First-principles data

* carborundum (P63/mmc): TPSS (remark: doubtful: it includes the strain energy of another functional's geometry) relative energy E_rel (reference: R3m structure) 750.8 meV atom⁻¹
* wurtzite ZnS (P63mc), started as wurtzite: PBE+D3(BJ) relative energy E_rel (reference: R3m structure) 2.20 meV atom⁻¹